DFT results

We ran r²SCAN on Ga2Mg5La in Immm and found that its average DOS within approximately ±0.2 eV of the Fermi level is 0.365 states/eV per atom.

We ran WC on B1 CdSe (uniaxial strain ε = +1.5% along [001]) and found that its average DOS within approximately ±0.2 eV of the Fermi level is 0.322 states/eV per atom and its Fermi-surface average of v_F is 4.056 10⁵ m/s.

We ran WC on Sc3Ir4Zn in R-3m and found that its average DOS within approximately ±0.2 eV of the Fermi level is 0.366 states/eV per atom.

When bcc Bi is calculated with SCAN, the average DOS within approximately ±0.2 eV of the Fermi level is 0.623 states/eV per atom and the Fermi-surface average of v_F is 14.08 10⁵ m/s.